a Nb$_{5}$Fe(100) slab (space group Cmmm) (4.5 Å thick) was studied in MS-B86bl, where its workfunction equals 4.16 eV. Within DFT (PBEsol), a (101) thin film of La$_{2}$PdGa$_{10}$ (around 13 Å in thickness, indices relative to the ordered structure's axes) is found to have a workfunction of 4.15 eV.